DFT results

1. SrPdCu2 (Pmmn, No. 59): r²SCAN Re(ε) at 633 nm -4.2, imaginary part of the dielectric function at 633 nm 11
2. Y2Pt4ZnAl3 (P-4m2, No. 115): r²SCAN Re(ε) at 633 nm -7.9, imaginary part of the dielectric function at 633 nm 14
3. SrPt4Si4 (I422, No. 97): r²SCAN Re(ε) at 633 nm 12, imaginary part of the dielectric function at 633 nm 9.5
4. Cr7Se8 (C2/m): r²SCAN Re(ε) at 633 nm 0.93, imaginary part of the dielectric function at 633 nm 5.0